Computed values

Sn2STe (space group Cm), -2% uniaxial strain along [100] by DFT-PBEsol -> longest Te–X distance (X = first-shell neighbor) 3.116 angstrom, mean transverse normal strain 0.680 %
CoNiCu (space group C2), -3% biaxial strain in the (010) plane by DFT-PBEsol -> net spin moment 0.71 μB per atom